Relaxed structures from a DFT study of the reaction SiH3CH3* → CH3* + SiH3* on Si-terminated Mo3Si(110) precovered with 3.0 CO per nm²

They can include metastable forms and reference structures, such as a clean host or a free molecule. Learned potentials proposed many of the starting structures, and made any amorphous part.

A slab (C4Mo48O4Si24), relaxed in rev-vdW-DF2 with the first 32 atoms held:
80
Lattice="11.9807 0 0 -3.9936 11.2955 0 0 0 25" pbc="T T F"
Si 5.99 0 6
Si 9.984 1.412 6
Si 1.997 2.824 6
Si 5.99 4.236 6
Si -1.997 5.648 6
Si 1.997 7.06 6
Si 5.99 8.472 6
Si -1.997 9.884 6
Mo 0.499 0.706 6.865
Mo 3.494 0.706 6.865
Mo -0.499 3.53 6.865
Mo 8.486 3.53 6.865
Mo 4.493 6.354 6.865
Mo 7.488 6.354 6.865
Mo 0.499 9.178 6.865
Mo 3.494 9.178 6.865
Mo 7.987 0.706 7.729
Mo 5.99 2.118 7.729
Mo 3.994 3.53 7.729
Mo 1.997 4.942 7.729
Mo 0 6.354 7.729
Mo -1.997 7.766 7.729
Mo 7.987 9.178 7.729
Mo 5.99 10.589 7.729
Mo 1.498 2.118 8.594
Mo 10.483 2.118 8.594
Mo 6.489 4.942 8.594
Mo 9.485 4.942 8.594
Mo 2.496 7.766 8.594
Mo 5.491 7.766 8.594
Mo -1.498 10.589 8.594
Mo 1.498 10.589 8.594
Si -0.001 0.014 9.432
Si 4.001 1.407 9.437
Si 7.993 2.831 9.431
Si -0.003 4.228 9.435
Si 4.007 5.648 9.431
Si 7.98 7.065 9.434
Si 0.003 8.481 9.421
Si 3.993 9.885 9.445
Mo 9.396 0.657 10.314
Mo 6.542 0.773 10.32
Mo 5.473 3.424 10.312
Mo 2.587 3.591 10.316
Mo 1.434 6.259 10.313
Mo -1.464 6.454 10.316
Mo -2.563 9.094 10.307
Mo 6.532 9.26 10.323
Mo 2.001 0.705 11.144
Mo 7.997 4.96 11.149
Mo 0.008 2.135 11.156
Mo 9.997 3.555 11.156
Mo 5.991 6.348 11.159
Mo 3.983 7.755 11.15
Mo 1.992 9.161 11.154
Mo -0.007 10.577 11.153
Mo 7.566 10.708 12.037
Mo 0.462 4.887 12.12
Mo 3.554 5.024 12.08
Mo -0.439 7.852 12.065
Mo 7.592 2.267 12.227
Mo 4.399 1.974 12.254
Mo 8.39 7.653 12.282
Mo 4.413 10.461 12.275
Si 6.045 0.058 12.667
Si 9.951 1.335 12.664
Si 2.034 2.9 12.683
Si 5.922 4.168 12.664
Si -1.941 5.714 12.691
Si 1.954 6.993 12.686
Si 6.02 8.518 12.677
Si -2.059 9.809 12.666
C 4.348 2.042 14.279
C 7.609 2.318 14.252
C 8.461 7.729 14.308
C 4.528 10.48 14.297
O 4.314 2.054 15.434
O 7.633 2.363 15.406
O 8.485 7.745 15.463
O 4.568 10.479 15.452
